Simulation summary

When an In atom (bonded to 5 O; 2.59 Å from the defect) at an O vacancy holding two H (charge 0; as two H on metals; the missing O was bonded to 2 In and 2 Ga; nearest metals Ga at 2.2 Å, In at 2.3 Å, In at 2.4 Å, Ga at 2.5 Å and In at 3.4 Å) in amorphous In-Ga-Zn-O (In:Ga:Zn = 2:3:1) is calculated with r2SCAN (remark: not checked against measurements; a learned potential made the glass; with the core hole its sign may differ), the initial-state In 1s core-level binding energy shift relative to the In average in the defect-free film is -0.45 eV and the initial-state chemical shift of the In 1s XPS binding energy from the same atom's defect-free value is -0.12 eV.